First-principles data

| Formula | System | Method | Remark | Result |
|---|---|---|---|---|
| low-cristobalite SiO2 (101) facet terminated by single silanols at 4.9/nm² | C atom (in C2H7AlN; bonded to 2 H, C and Al) of the adsorbed product of the step O-AlEt2* + NH3 → O-AlEt(NH2)* + C2H6 (earlier: AlEt3 monomer binds at O-H and loses Et as C2H6), areal coverage of 0.61 per square nanometer | r2SCAN on r2SCAN+rVV10 geometries | the product may have lower forms | ground-state partial charge on C from Bader analysis -0.66 e; final-state Bader charge of C, including the core-hole charge -1.31 e; Bader electron gain ΔN of the adsorbate in response to core ionization (overestimates the transferred charge) 0.09 |
| Ru(0001) surface with a 1/4 ML p(2×2) oxygen adlayer in hcp hollow sites | C atom (in C3H9Si; bonded to 3 H and Si; one of 3 alike) of reacted SiHMe3 (split into C3H9Si (on O) and H (on Ru)), areal coverage of 0.99 per square nanometer | r2SCAN on r2SCAN+rVV10 geometries | other products may be lower; the hole is probably overscreened in this small cell | final-state Bader charge of C, including the core-hole charge -1.42 e; Bader electron gain ΔN of the adsorbate in response to core ionization (overestimates the transferred charge) 0.23 |